{"compound": "bare Rh(111)", "system": "band of the scissor of CH2 bonded to C and Zn (one mode per cell) at the reacting site after the step ZnEt2 → ZnEt* + Et*, 1.0 nm² cell", "method": "r²SCAN+rVV10", "remark": "not checked against measurements; the product may have lower forms", "infrared intensity (per cell, field normal to the surface) [km/mol]": 0.4}
{"compound": "amorphous In-Ga-Zn oxide (In:Ga:Zn = 1:3:2)", "system": "O atom (bonded to 1 In, 1 Ga and 1 Zn at 1.87 to 2.03 Å), defect-free, quenched sample 6", "method": "HSE06 on r²SCAN geometries", "remark": "such values missed their lab check; a learned potential made the glass", "quadrupole coupling C_Q of ¹⁷O [MHz]": 5.83}
{"compound": "breakdown of Ru(C2H4)F4 already adsorbed on Al/Ru-terminated RuAl(110) into RuF4* and C2H4*", "method": "harmonic transition-state theory on rev-vdW-DF2", "remark": "this method missed its lab check on barriers; only an estimate, as no saddle converged", "log10 of the forward rate constant in s⁻¹ (200 °C)": 6.9, "log10 of the forward rate constant in s⁻¹ (300 °C)": 8.1, "log10 of the forward rate constant in s⁻¹ (400 °C)": 8.9, "log10 of the backward rate constant in s⁻¹ (300 °C, per site at unit coverages)": 3.5}
{"compound": "monoclinic zirconia", "space_group": "P21/c, No. 14", "system": "substitutional Pt impurity at the Zr site, spin-polarized, total moment 1 μB at charge state -3 and 0 μB at charge state -4, not the lowest-energy structure but a metastable one at charge state -3", "method": "HISS", "remark": "it has rearranged away from the named sites; one charge is never the lowest (negative U); the host also self-traps holes; such barriers missed their lab check, and real ones can be far lower", "Marcus capture barrier (hole capture at charge -4) [eV]": 1.51}
{"compound": "rutile MgF2", "space_group": "P42/mnm", "system": "interstitial Ru", "method": "r²SCAN with HSE06 band edges", "remark": "a lower state may be missing; less sure for a partly filled d or f shell; an unsure finite-size correction; the host's gap may be too narrow", "transition level above valence band (+3/+2) [eV]": 2.90, "transition level below conduction band (+3/+2) [eV]": 6.56, "transition level above valence band (+2/+1) [eV]": 5.02, "transition level below conduction band (+2/+1) [eV]": 4.45}
{"compound": "substrate-free (01-11) slab of 6 cation planes cut from hexagonal La2O3 (space group P-3m1)", "system": "3 HF adsorbed per side per 55 Å², (2×1) surface unit cell, indices of the 3.9 × 3.9 × 6.1 Å bulk cell", "method": "one-shot HSE06 on r²SCAN+rVV10 orbitals and geometries", "remark": "not checked against measurements; sensitive to the arrangement of H", "change in ionisation energy from the bare film (from the bulk band edge, mean of both faces) [eV]": 0.49}
{"compound": "Si-C bond rupture in the SiF3-CH2NH2 model cluster by F⁻(aq), representing a pristine or plasma-processed low-k film", "system": "1 M etchant, 3 more waters treated explicitly, associative channel", "method": "ωB97M-V/SMD//B3LYP-D4", "remark": "this method missed its lab check", "electronic energy of the reactant complex relative to the separated reactants [kJ/mol]": -29.4, "electronic energy of the first intermediate relative to the separated reactants (adduct) [kJ/mol]": -130.6, "electronic energy of the second transition state relative to the separated reactants (Si-F forms) [kJ/mol]": -97.5, "electronic energy of the second intermediate relative to the separated reactants (adduct) [kJ/mol]": -130.8, "electronic energy of the third transition state relative to the separated reactants (Si-C breaks and 3 H transfers) [kJ/mol]": -10.3, "electronic energy of the product complex relative to the separated reactants [kJ/mol]": -200.3}
{"compound": "Cu diffusion along the Σ11 (113)[1-10] symmetric tilt grain boundary in fcc Ir", "method": "r2SCAN", "remark": "this method missed its lab check", "segregation energy from its most stable site in bulk Ir (negative if bound) [eV]": -0.22}
{"compound": "H/Si(100)-(2×1) with H-Si-Si-H dimers", "system": "etch step (*Si)2(*SiH)SnH + HCl(g) → (*Si)(*SiH)SnHCl + *SiH (HCl breaking the Sn-Si back bond; Sn in place of the reacting Si atom), supercell cross-section 1.18 nm²", "method": "r²SCAN+rVV10", "length of the new Sn-Cl bond in the product [Å]": 2.37, "length of the new Si-H bond in the product [Å]": 1.48}
{"compound": "Al_2 on single-layer MoTe2", "system": "lowest-energy isomer identified, without surface reaction", "method": "r²SCAN+rVV10", "remark": "this method missed its lab check", "binding energy per atom against isolated adatoms (positive if bound) [eV]": 0.17, "energy to detach one atom as an isolated adatom [eV]": 0.34, "energy per atom relative to the bulk metal [eV]": 2.13, "binding energy per atom against free atoms (positive if bound) [eV]": 1.61}
{"compound": "SiH2Cl* on NbSi2(10-12) (Si-terminated) with 9.1 Cl per nm² pre-adsorbed", "system": "cell cross-section 1.53 nm^2", "method": "optB88-vdW//rev-vdW-DF2", "remark": "the same calculation in rev-vdW-DF2 missed its lab check on clean surfaces; the surface itself rearranges; the layer rearranges into a higher form than its reference, and a lower one may exist; an adsorbed state may be short-lived; the layer has a lower arrangement that the search missed; the search may have missed a lower arrangement of the layer; may include a further rebuilding of the surface", "formation energy (against SiH4(g), HCl(g) and H2(g)) [eV]": -0.80, "change in adsorption energy from the clean surface (positive if weaker) [eV]": 0.80}
{"compound": "monoclinic hafnium oxide", "system": "substitutional Pd impurity at the Hf site, charge +2, spin 1, about C1 symmetry, nucleus: Hf with 7 O at 2.02 to 2.29 Å, 2.29 Å from the atom with the most spin", "method": "HSE06", "remark": "hardly checked against measurements for such a metal; the isotropic part lacks core polarization", "principal ¹⁷⁷Hf hyperfine value (smallest in size) [MHz]": -13.2, "principal ¹⁷⁷Hf hyperfine value (middle in size) [MHz]": -14.1, "principal ¹⁷⁷Hf hyperfine value (largest in size) [MHz]": -15.0}
{"compound": "B3 aluminum antimonide", "system": "substitutional Se impurity at the Sb site, atoms exchanged with reservoirs of the pure elements", "method": "r²SCAN+rVV10 with HSE06 band edges", "remark": "not checked against measurements", "formation energy with Fermi level in mid gap [eV]": -0.42, "most stable charge with Fermi level in mid gap [e]": 1}
{"compound": "α-quartz silica", "space_group": "P3221, No. 154", "system": "substitutional Zr impurity at the Si site paired with a substitutional C impurity at the O site, charge +1, spin 1/2, about C1 symmetry, nucleus: Zr with 5 O at 1.89 to 2.58 Å and 1 C at 2.13 Å, part of the defect, 2.13 Å from the atom with the most spin", "method": "HSE06", "remark": "a lower, rearranged state exists; the isotropic part is numerically unsure by about 3 MHz; the isotropic part lacks core polarization", "principal ⁹¹Zr hyperfine value (smallest in size) [MHz]": 15.1, "principal ⁹¹Zr hyperfine value (middle in size) [MHz]": 26.5, "principal ⁹¹Zr hyperfine value (largest in size) [MHz]": 34.4}
{"compound": "tetragonal SrTiO3", "space_group": "I4/mcm", "system": "Tc on Ti's site, net spin 0 μB at charge +3 and 1 μB at charge +2", "method": "r2SCAN", "remark": "depends on the cell's size; may include a distortion of the host itself; from an extrapolated curve; such barriers missed their lab check, and real ones can be far lower", "classical capture barrier from the configuration-coordinate curves (electron capture at charge +3) [eV]": 0.19}
{"compound": "clean (111) surface of copper", "system": "C atom (bonded to 3 H and C; one of 6 alike) of intact adsorbed 2,2,6,6-tetramethyl-3,5-heptanedione (enol), adsorption density 0.67 nm⁻²", "method": "r²SCAN ΔSCF on r²SCAN+rVV10 geometries", "remark": "not checked against measurements", "core-level C 1s binding-energy shift (relative to C bonded to 3 H and C in gaseous Hthd, a mean over 6 such atoms, after adding the adsorbate-free surface's work function) [eV]": -0.82, "initial-state part of the C 1s shift (relative to C bonded to 3 H and C in gaseous Hthd, a mean over 6 such atoms, after adding the adsorbate-free surface's work function) [eV]": 0.98, "final-state (screening) part of the C 1s shift (relative to C bonded to 3 H and C in gaseous Hthd, a mean over 6 such atoms, after adding the adsorbate-free surface's work function) [eV]": -1.80}
{"compound": "amorphous oxide of In and Zn in the atomic ratio 5:1", "system": "Zn atom (bonded to 4 O; 3.98 Å from the defect) at interstitial H (charge -1; as a hydroxyl; nearest metals Zn at 2.2 Å, In at 2.4 Å, In at 2.5 Å, In at 2.7 Å and In at 3.1 Å)", "method": "r2SCAN", "remark": "not checked against measurements; a learned potential made the glass; the structure isn't a minimum in HSE06; it may ionize in a larger cell; metals trap two of the electrons, and in HSE06 such forms are almost never as stable as charge +1; includes a lasting rearrangement of the glass; without the cell's charged background, about 0.2 eV higher per unit of positive charge; with the core hole its sign may differ", "initial-state Zn 1s binding-energy shift (relative to its element's mean in the defect-free film) [eV]": 0.06, "initial-state Zn 1s binding-energy shift (relative to the same atom without the defect) [eV]": -0.03}
{"compound": "isolated scandium adatom on an unsupported 2H-MoSe2 monolayer", "method": "HSE06", "remark": "the same atoms are lower as another defect; such sites, shapes and spins missed their lab check", "height of the Sc atom above the sheet's outer atomic plane (charge -1) [Å]": 1.24, "Bader charge of the Sc atom (charge -1) [e]": 1.48}
{"compound": "amorphous 1:3:6 indium-gallium-zinc oxide", "system": "O vacancy holding one H (charge 0; as H on metal; the missing O was bonded to 1 Ga and 3 Zn; nearest metals Zn at 1.5 Å, Ga at 2.0 Å, Zn at 2.5 Å, Ga at 3.1 Å and Zn at 3.1 Å)", "method": "LAK on r²SCAN geometries", "remark": "not checked against measurements; a learned potential made the glass; this form is never the stable one in HSE06", "standard deviation of the whole ESR pattern from In, Ga and H hyperfine splittings [mT]": 93.8, "standard deviation of the whole ESR pattern from In, Ga and H hyperfine splittings (without the nucleus that adds most) [mT]": 12.5, "participation ratio of the spin (as a share of a cell of about 150 atoms)": 0.043}
{"compound": "Al2O3 (amorphous, 7.2 surface OH per nm²)", "system": "N atom (in C8H25N4Zr; bonded to 2 C and Zr; one of 3 alike) of reacted Zr(NMe2)4 (turned into C8H25N4Zr (with H from the slab, on O)), adsorption density 0.45 nm⁻²", "method": "PBEsol ΔSCF on r²SCAN+rVV10 geometries", "remark": "its lab check passed, but had no case like this; one small patch, and a learned potential made the glass; the surface is metastable, as it has a lower form; other products may be lower", "core-level N 1s binding energy (from the vacuum level of the adsorbate-free surface, calibrated to one measured line) [eV]": 402.47}
{"compound": "interstitial N near the interface of amorphous HfO2 on amorphous InGaZn4O7", "system": "0.6 Å into the amorphous HfO2 from interface 2, bonded to 3 O at charge +5, bonded to 1 Hf + 1 In + 1 O + 1 Zn at charge -1", "method": "HSE06", "remark": "one site in one model; its depth differs with its charge", "net spin moment (charge state +5) [μB]": 0.00, "length of the N atom's shortest bond, to O (charge state +5) [Å]": 1.219, "intrinsic atomic orbital (IAO) charge of the N atom (charge state +5) [e]": 0.79}
{"compound": "NiSi (nickel monosilicide)", "space_group": "Pnma, No. 62", "system": "vacancy-mediated Ca diffusion, Si sublattice, paired with V_Si, lattice parameters b < a < c", "method": "RPBE on r²SCAN geometries", "remark": "not checked against measurements; an upper bound; activation energies built on it missed their lab check", "migration barrier (along [010]) [eV]": 1.44, "upper bound on the migration barrier (in all three dimensions) [eV]": 1.58, "top of the highest hop in which the guest moves (above the lowest guest-vacancy pair) [eV]": 1.15}
{"compound": "bare (100) surface of TiN", "system": "ordered monolayer of the alcohol C18H38O (R-OH → RO* + ½ H2, R = octadecyl), coverage 3.2 molecules nm⁻², 2 per surface cell", "method": "BEEF-vdW on rev-vdW-DF2 geometries", "remark": "this kind of calculation missed its lab check; such changes were mostly too negative", "change in work function on coating [eV]": 0.31}
{"compound": "H-Ge(111) surface with each top Ge atom singly terminated", "system": "etch step (*Ge)SiH2F + HF(g) + H2O(g) → *GeH + H2O(g) + SiH2F2(g) (HF breaking the last Si-Ge back bond, with H2O as the proton's relay), supercell cross-section 1.25 nm²", "method": "r²SCAN+rVV10", "zero-point correction to the activation barrier (from the adsorbed state) [eV]": 0.01, "zero-point correction to the transition-state energy (relative to the separated reactants) [eV]": 0.18, "zero-point correction to the co-adsorption energy of both molecules before reaction [eV]": 0.17, "zero-point correction to the reaction energy (from the separated reactants to the separated products) [eV]": 0.02}
{"compound": "zinc-blende aluminum arsenide", "system": "substitutional C impurity at the As site, defect charge -1, local symmetry Td", "method": "r2SCAN", "mean distance from C to 4 Al neighbours (for the defect's C, 64-site cell, one k-point) [Å]": 2.028, "net spin moment [μB]": 0}
{"compound": "ordered Hf0.5Zr0.5O2", "space_group": "Pc, No. 7", "system": "substitutional W impurity at the Hf site paired with a substitutional Mg impurity at the Hf site, polar orthorhombic phase, Hf and Zr in alternate (001) planes, charge +1, spin 1/2, about C1 symmetry, nucleus: Mg with 6 O at 2.03 to 2.38 Å, part of the defect, 2.1 Å from the atom with the most spin", "method": "DD-PBE0 on HSE06 geometries", "remark": "the isotropic part lacks core polarization", "isotropic ²⁵Mg hyperfine coupling a [MHz]": 2.82, "axial ²⁵Mg hyperfine coupling b (A∥ = a + 2b) [MHz]": -0.25}
{"compound": "Cu substituting for Sc at the coincidence interface of Al3Sc(111) with Ta-terminated WC-type TaN(0001)", "system": "one solute atom per 0.87 nm², matched at 1:4 surface cells, rotated by 0°, TaN strained by -1.6% and -1.6%", "method": "PBEsol", "remark": "the same calculation in r2SCAN missed its lab check; an idealized interface, with no sites tried inside the TaN; the conductor would break within itself first", "Rice-Wang change in the work of separation per solute atom (negative if embrittling) (solute on the Al3Sc fracture surface) [eV]": 0.07}
{"compound": "amorphous oxide of Ga and Zn in the atomic ratio 2:1", "system": "O atom (bonded to 2 Ga and 1 Zn at 1.86 to 1.99 Å), non-defective cell, melt-quench realization 5", "method": "HSE06 on r²SCAN geometries", "remark": "such values missed their lab check; a learned potential made the glass", "quadrupole coupling C_Q of ¹⁷O [MHz]": 3.44}
{"compound": "IrO2", "space_group": "P42/mnm", "system": "S trapped at a vacancy of O, S next to 3 Ir and 1 O", "method": "r2SCAN", "remark": "not checked against measurements", "binding energy of interstitial S to the vacancy (positive if they attract, without zero-point energy) [eV]": 5.50, "binding energy of interstitial S to the vacancy (positive if they attract, with zero-point energy) [eV]": 5.51}
{"compound": "rock-salt magnesium oxide", "system": "substitutional Ti impurity at the Mg site paired with a substitutional B impurity at the Mg site, charge 0, spin 3/2, about C1 symmetry, nucleus: O with 1 B at 1.54 Å and 5 Mg at 2.08 to 2.37 Å, 3.49 Å from the atom with the most spin", "method": "HSE06", "remark": "a state with opposed spins is lower; the ground state is unsure", "net p spin on the atom (in its PAW sphere) [electrons]": 0.020}
{"compound": "α-AlF3(01-12), 5c site", "system": "ligand transfer F* + Si(CH3)3(NMe2) → NMe2* + SiF(CH3)3, which hands NMe2 to a top Al atom (originally bonded to 5 F), 1.92 nm^2 surface supercell", "method": "rev-vdW-DF2//r²SCAN+rVV10", "remark": "not checked against measurements", "adsorption energy before reaction (negative if bound) [eV]": -1.19, "reaction energy (from the separated reactants to the adsorbed products, before desorption) [eV]": -0.35, "reaction energy (from the separated reactants to the separated products, in the surface's lowest form found) [eV]": 0.14}
{"compound": "reaction Ti(CH3)Cl3* → TiCl3* + CH3* on Al-terminated Al3Ti(110) precovered with 3.6 CH3CH(CH2)CH3 per nm²", "system": "cell cross-section 1.4 nm^2", "method": "RPBE//rev-vdW-DF2", "remark": "the barrier may be too high, as the path starts above the reactants' lowest state; the layer rearranges into a higher form than its reference, and a lower one may exist; a lower path may have been missed; DFT didn't follow the whole path", "energy of the transition state relative to the gas-phase reactant [eV]": 2.78}